Sr2GaGeN [#11] by SCAN (remark: doubtful: it includes the strain energy of another functional's geometry) => ΔEf -0.76 eV/atom